Calculated properties

transition-state theory on r2SCAN+rVV10 predicts that the reaction Hf(NEtMe)4 → Hf(NEtMe)3* + NEtMe* (Hf(NEtMe)4 = tetrakis(ethylmethylamido)hafnium) on amorphous HfO<sub>2</sub> surface with an OH density of 6.7 nm⁻² (1.19 nm² supercell, gas pressure 10 Pa) (remark: this method missed its lab check on sticking probabilities; crowded by its periodic images; includes a rearrangement of the surface; one patch of a glass that a learned potential made; the product can fall back, so it assumes a further step that takes 1 s; with estimated vibrations) has a log10 of the net rate per site in s⁻¹, ignoring competing reactions (150 °C) of -14.3, a log10 of the net rate per site in s⁻¹, ignoring competing reactions (250 °C) of -11.8, a log10 of the net rate per site in s⁻¹, ignoring competing reactions (350 °C) of -12.4 and a log10 of the net rate per site in s⁻¹, ignoring competing reactions (450 °C) of -13.5.